## gaseous P(CF3), name: (trifluoromethyl)phosphorus
r²SCAN-D4//ωB97X-D3(BJ) results
remark: not checked against measurements
vertical ionisation energy (VIE): 10.68 eV
adiabatic IE with rearrangement upon ionization: 8.10 eV
vertical EA: 1.59 eV
adiabatic electron affinity EA_ad: 1.80 eV
anion vertical detachment energy: 1.91 eV

## WC in P-6m2, no. 187, Na_{i} diffusion
RPBE on r²SCAN geometries results
remark: not checked against measurements
diffusion barrier along [001]: 1.79 eV
activation energy for migration in three dimensions: 1.79 eV
highest saddle-point energy along the Na diffusion path relative to bulk Na: 13.48 eV

## orthorhombic Pca2_1 HfO2 with Y and Ce on 6.25% and 3.12% of the cation sites and compensating V_O on 1.56% of the O sites, fully relaxed, single Hf29Y2CeO63 SQS
HSE06 on r²SCAN+rVV10 geometries results
remark: not checked against measurements
computed band-gap energy (counting any defect levels): 3.5 eV

## gaseous SbHCl⁻, singlet, anion of: chlorohydridoantimony
ωB97X-D3(BJ) results
ω_harm (mode 1 of 3, numbered by increasing wavenumber): 296 1/cm
ω_harm (mode 2 of 3, numbered by increasing wavenumber): 603 1/cm
ω_harm (mode 3 of 3, numbered by increasing wavenumber): 1897 1/cm

## freestanding (110)-oriented cubic fluorite CeO2 (Fm-3m) film 8 cation layers thick, O → 2 F substitution, 1 per 42 Å² on each side
r²SCAN on r²SCAN+rVV10 geometries results
remark: not checked against measurements
surface energy γ (mean of both faces, relative to the crystal and free HF and H2O at 0 K): 0.3 J/m2
energy relative to the bulk cubic (fluorite, Fm-3m) phase and free HF and H2O at 0 K: 110.6 meV per cation
formation energy of the F-substituted slab from the clean slab and HF with loss of H2O, per O replaced by 2 F (negative if favourable): -2.279 eV
absolute value of the vacuum-level discontinuity across the film: 0.00 eV

## amorphous In-Ga-Zn oxide (In:Ga:Zn = 1:2:1), O atom (bonded to 1 In, 2 Ga and 1 Zn; 3.02 Å from the defect) at interstitial H (charge -1; as a hydroxyl; nearest metals Zn at 2.4 Å, Ga at 2.5 Å, Zn at 2.6 Å, Ga at 2.7 Å and Zn at 2.7 Å)
DFT (r2SCAN) results
remark: not checked against measurements; a learned potential made the glass; it may ionize in a larger cell; metals trap two of the electrons, and in HSE06 such forms are almost never as stable as charge +1; without the cell's charged background, about 0.2 eV higher per unit of positive charge; with the core hole its sign may differ
initial-state O 1s core-level binding energy shift relative to the O average in the defect-free film: 0.62 eV
O 1s binding energy shift in the initial-state approximation, relative to the same atom without the defect: 0.01 eV

## electron-impact cracking of CH2=CHCN gas to H⁺ + CHCHCN + 2e⁻, parent molecule: acrylonitrile
PBE0-D3(BJ)//ωB97X-D3(BJ) results
E_th (thermochemical, 0 K): 18.32 eV

## amorphous Si3N4 with surface densities of 4.3 NH2 and 4.3 NH per nm², reaction Hhfac → hfac* + H* (by O-H scission, opening one of the surface's Si-N bonds; Hhfac = hexafluoroacetylacetone (enol)), 1.16 nm² supercell
r²SCAN+rVV10 results
remark: not checked against measurements; its edge-sharing tetrahedra may be unusually reactive; one patch of a glass that a learned potential made; the slab has a lower form
reaction energy before product desorption, relative to the separated reactants: -0.87 eV